Mo(N(CH₃)₂)4/SiH₃Cl thermal ALD of MoSi₂ on Si-terminated tetragonal MoSi₂(112), doses: 10 Pa for 2 s then 100 Pa for 10 s, with 5 s purges / a mean-field microkinetic model on r²SCAN+rVV10//rev-vdW-DF2 (worse than guessing on published processes) (remark: this model missed its lab check; growth from the precursor alone may be false; the model has no sink for the precursor's carbon, so any that stays limits growth; unlimited, CVD-like growth from an endless supply of gas, off the film's composition) / net growth per cycle (GPC) of Mo at 400 °C 1100 atoms/nm² / net growth per cycle (GPC) of Si at 400 °C 0.96 atoms/nm²